DFT results

| Formula | Space group | System | Theory | Remark | Result |
|---|---|---|---|---|---|
| layer of (100)-oriented o-Hf₀.₅Zr₀.₅O₂ with an amorphous SiO₂ underlayer | - | Hf atom (bonded to 6 O at 2.05 to 2.28 Å and 1 Si at 2.99 Å; 2.0 Å from the defect's centre; 1.4 Å into the orthorhombic Hf0.5Zr0.5O2 from the interface) at an O vacancy (charge 0; 0.3 Å into the orthorhombic Hf0.5Zr0.5O2 from the interface) in a stack | r2SCAN ΔSCF on HSE06 geometries | atoms' shifts narrowly missed their lab check; one small model of the interface; the alloy is an ordered stand-in; the frozen core made Hf's shifts 21% too large in test molecules | E_B(Hf 4f, with defect) − E_B(Hf 4f, same atom without defect) -0.17 eV |
| Hf₀.₅Zr₀.₅O₂:La (Pca2₁, 12.5% cation-site substitution, 3.12% of O sites vacant for charge balance) | - | biaxially strained (+2%) (111) film, one Hf₁₄Zr₁₄La₄O₆₂ special quasi-random supercell, monodomain state, direction 1 the long axis and direction 3 the polar axis, with P measured from fluorite | r2SCAN+rVV10 | not checked against measurements; the polar phase is strongly distorted | C11 253 GPa; C22 330 GPa; C33 342 GPa; C23 113 GPa; C13 92 GPa; C12 93 GPa |
| model native oxide of Cu: Cu₂O(100), bridging OH coverage 5.6 per nm² | - | reaction [C2H3O2]* + HfCl4 → Cl* + [C2H3O2]HfCl3* at a full inhibitor layer of acetic acid (bound by AcOH + OH* → C2H3O2* + H2O; 5.6 per nm²), less one molecule per cell,, in-plane cell area 1.43 nm² | r2SCAN+rVV10 | not checked against measurements | final-state energy with products adsorbed, relative to reactants at infinite separation -1.47 eV |
| CH3N(C)CH adsorbed on Rh(111) | - | - | optB88-vdW//rev-vdW-DF2 | the same calculation in rev-vdW-DF2 missed its lab check | formation energy relative to CH₄(g), NH₃(g) and H₂(g) 3.52 eV |
| gas-phase ion-pair formation e⁻ + Zn(NHtBu)2 → Zn(NHtBu)⁻ + NHtBu⁺ (rearranged) + e⁻ | - | - | B2GP-PLYP-D3(BJ)//ωB97X-D3(BJ) | not checked against measurements | thermodynamic threshold (T = 0 K) 7.11 eV |
| N_O in amorphous In-Ga-Zn-O (In:Ga:Zn = 1:2:1) | - | for E_F at the conduction band minimum and ½N₂ and ½O₂ reservoirs, at the oxygen site formerly bound to gallium at 1.82, 1.85 and 2.09 Å | DD-PBE0 | a learned potential made the glass; not checked against measurements, and a related check on crystals missed; a single hole may be bound too weakly; one site in one model; includes a lasting rearrangement of the glass | E_f (q = 0) 4.38 eV |
| Al(C₂H₅)F* → Al(C₂H₅)* + F* on Al/Co-terminated CoAl(110) | - | - | r2SCAN+rVV10//rev-vdW-DF2 | the same calculation in rev-vdW-DF2 missed its lab check; the slab's lower magnetic state isn't used | forward activation barrier from the adsorbed reactant 0.54 eV |
| wurtzite-type GaN containing Ge at 18.8% of cation sites and charge-balancing cation vacancies at 6.25% of cation sites | - | no applied stress, one SQS realization with cell contents Ga₃₆Ge₉N₄₈ | r2SCAN | not checked against measurements | c-axis longitudinal acoustic velocity with piezoelectric stiffening 7.81 km s⁻¹ |
| layered hexagonal (held flat) GaN with Ca on 12.5% of the cation sites and compensating vacancies on 4.17% of the N sites | - | stress-free, one quasi-random Ga42Ca6N46 cell | LDA | not checked against measurements | energy relative to the wurtzite phase 329.4 meV per formula unit |
| monoclinic InGaZnO₄ | P2/m, #10 | interstitial bromine diffusion, with its cations ordered, path: the lowest for long-range travel along one line, charge +1 | HSE06 | a rival form or path lies close; not checked against measurements | ΔV_m (> 0 if the migration barrier rises under compression) -3.0 Å3; strain derivative of the migration barrier for biaxial strain in the (001) plane (tensile positive) 186 meV/%; slope of the hopping barrier versus tensile strain for uniaxial loading along [100] 169 meV/% |
| SiHMe3 adsorbed on amorphous SiO2 with 4.1 OH per nm² | - | undissociated, 0.69 molecules/nm² | ωB97M-V//r2SCAN+rVV10 | the same calculation in r2SCAN+rVV10 missed its lab check; one small patch, and a learned potential made the glass; the surface is metastable, as it has a lower form | ΔE_ads (negative means binding) -0.70 eV |
| clean Ru(0001) surface | - | tricarbonyl(2,3-dimethylbutadiene)ruthenium adsorbed on a full inhibitor layer of butanal (bound by butanal → C4H7O* + ½ H2; 3.8 per nm²), in-plane cell area 1.57 nm² | transition-state theory on r2SCAN+rVV10 | not checked against measurements; with estimated vibrations | log10 of the molecular desorption rate constant in s⁻¹ at 150 °C 12.5 |
| N dopant at the O site of amorphous In-Ga-O with cation ratio In:Ga = 2:1 | - | parent site O, CN = 3: Ga (1.85 Å), In (2.07 Å), In (2.11 Å) | HISS | a learned potential made the glass; not checked against measurements, and a related check on crystals missed; a single hole may be bound too weakly; one site in one model; may include the glass's own relaxation | effective electron correlation energy (U) 1.04 eV |
| gaseous SiH2Ph | - | name: dihydrido(phenyl)silicon | binary-encounter-Bethe (BEB) theory on Hartree-Fock orbitals with an ωB97M-V threshold | not checked against measurements | total EI cross section (8 eV) 0.109 Å²; total EI cross section (10 eV) 0.515 Å²; total EI cross section (12 eV) 1.41 Å²; total EI cross section (15 eV) 3.15 Å²; total EI cross section (20 eV) 6.59 Å²; total EI cross section (30 eV) 11.7 Å² |
| In-Zn-O in the amorphous phase (In:Zn at. ratio 5:1) | - | O atom (bonded to 4 In; 3.07 Å from the defect) at interstitial H (charge -1; as H on metal; nearest metals In at 1.9 Å, In at 2.0 Å, In at 2.2 Å, In at 3.2 Å and Zn at 3.3 Å) | r2SCAN | such values missed their lab check; a learned potential made the glass; usually not the lowest form at this charge | ¹⁷O quadrupole coupling constant (C_Q) 3.25 MHz; asymmetry parameter η of the electric field gradient tensor 0.58 |
| the aqueous cleavage of the Si-O bond of SiF3-OB(OH)2 (a cluster model of borosilicate glass) by HF2⁻ | - | 3 further explicit waters, etchant at 1 mol/L, associative path | r2SCAN-D4/SMD//B3LYP-D4 | this method missed its lab check | Gibbs free energy of association of the separated reactants into the reactant complex at 25 °C 8.4 kJ mol⁻¹; ΔG for forming the first intermediate, an adduct, from the separate reactants at 25 °C -36.3 kJ mol⁻¹; ΔG_TS2 (Si-O bond forming + H transfer, T = 25 °C, relative to the free reactants) -14.0 kJ mol⁻¹; second-intermediate free energy referenced to the free reactants (adduct, 25 °C) -33.3 kJ mol⁻¹; ΔG‡ of TS3 (step with 2 H transfers) with respect to the separated reactants at 25 °C -33.3 kJ mol⁻¹; ΔG(INT3, adduct) vs. separated reactants at 25 °C -29.9 kJ mol⁻¹ |